DFT results

Formula	System	Functional	Remark	Excess s-electron population in the atomic sphere over that of the same atom in the absence of the defect
amorphous In-Zn oxide (In:Zn = 1:1)	In atom (with a share of the trapped electrons; neighbours O at 2.09, 2.10, 2.14 and 2.19 Å; nearest metal In at 2.95 Å; 3.92 Å from the defect) at interstitial H (charge -1; as a hydroxyl; nearest metals In at 2.6 Å, In at 2.6 Å, Zn at 2.7 Å, In at 2.7 Å and In at 2.9 Å)	DFT-r2SCAN	a learned potential made the glass; it may ionize in a larger cell; metals trap two of the electrons, and in HSE06 such forms are almost never as stable as charge +1	0.05
a-In–Ga–Zn–O with cation ratio In:Ga:Zn = 1:3:2	Ga atom (with a share of the trapped electrons; neighbours O at 1.89, 1.91, 2.04 and 2.10 Å; nearest metal Ga at 2.45 Å; 2.42 Å from the defect) at interstitial H (charge -1; as a hydroxyl; nearest metals Ga at 2.4 Å, Zn at 2.7 Å, Ga at 2.9 Å, In at 3.1 Å and In at 3.2 Å)	DFT-r2SCAN	a learned potential made the glass; metals trap two of the electrons, and in HSE06 such forms are almost never as stable as charge +1; includes a lasting rearrangement of the glass	0.06
amorphous InGaZnO4 (cooled at 270 K/ps)	In atom (with a share of the trapped electrons; neighbours O at 2.13, 2.21, 2.25, 2.55 and 2.56 Å; nearest metal Ga at 2.62 Å; 2.05 Å from the defect) at an O vacancy holding one H (charge -1; as H on metal; the missing O was bonded to 1 In, 1 Ga and 2 Zn; nearest metals Zn at 1.8 Å, In at 2.0 Å, Ga at 2.2 Å, Zn at 2.3 Å and In at 3.4 Å)	DFT-r2SCAN	a learned potential made the glass; it may ionize in a larger cell; metals trap two of the electrons, and in HSE06 such forms are almost never as stable as charge +1; includes a lasting rearrangement of the glass	0.16
a-In–Ga–Zn–O with cation ratio In:Ga:Zn = 4:2:3	In atom (with a share of the trapped electrons; neighbours O at 2.19, 2.20, 2.24, 2.28 and 2.63 Å; nearest metal Ga at 2.78 Å; 1.84 Å from the defect) at an O vacancy (charge 0; the missing O was bonded to 2 In and 1 Ga; nearest metals Ga at 1.4 Å, In at 1.8 Å, In at 2.3 Å, Zn at 2.7 Å and Zn at 3.4 Å)	DFT-r2SCAN	a learned potential made the glass	0.12
a-In–Ga–Zn–O with cation ratio In:Ga:Zn = 1:1:2	Ga atom (with a share of the trapped electrons; neighbours O at 1.86, 1.92 and 1.95 Å; nearest metal Zn at 2.41 Å; 3.28 Å from the defect) at interstitial H (charge -1; as a hydroxyl; nearest metals Zn at 2.3 Å, Zn at 2.3 Å, Ga at 2.5 Å, Ga at 2.8 Å and In at 3.0 Å)	DFT-r2SCAN	a learned potential made the glass; metals trap two of the electrons, and in HSE06 such forms are almost never as stable as charge +1	0.09
a-InGaO (In:Ga = 2:1)	In atom (with a share of the trapped electrons; neighbours O at 2.11, 2.17, 2.33, 2.37 and 2.44 Å; nearest metal Ga at 2.60 Å; 2.51 Å from the defect) at interstitial H (charge -1; as a hydroxyl; nearest metals In at 2.4 Å, In at 2.5 Å, In at 2.6 Å, Ga at 2.8 Å and In at 3.1 Å)	DFT-r2SCAN	a learned potential made the glass; the structure isn't a minimum in HSE06; it may ionize in a larger cell; metals trap two of the electrons, and in HSE06 such forms are almost never as stable as charge +1	0.08
a-InGaO (In:Ga = 1:1)	In atom (with a share of the trapped electrons; neighbours O at 2.06, 2.12, 2.12 and 2.42 Å; nearest metal In at 3.03 Å; 1.76 Å from the defect) at an O vacancy (charge 0; the missing O was bonded to 3 In; nearest metals In at 1.8 Å, In at 2.0 Å, In at 2.0 Å, Ga at 3.2 Å and In at 3.6 Å)	DFT-r2SCAN	a learned potential made the glass	0.09
amorphous In-Ga-Zn oxide (In:Ga:Zn = 2:2:1)	In atom (with a share of the trapped electrons; neighbours O at 2.07, 2.12, 2.32 and 2.51 Å; nearest metal In at 2.74 Å; 2.64 Å from the defect) at interstitial H (charge -1; as a hydroxyl; nearest metals In at 2.6 Å, Ga at 2.7 Å, In at 2.8 Å, In at 2.9 Å and In at 2.9 Å)	DFT-r2SCAN	a learned potential made the glass; the structure isn't a minimum in HSE06; metals trap two of the electrons, and in HSE06 such forms are almost never as stable as charge +1; includes a lasting rearrangement of the glass	0.17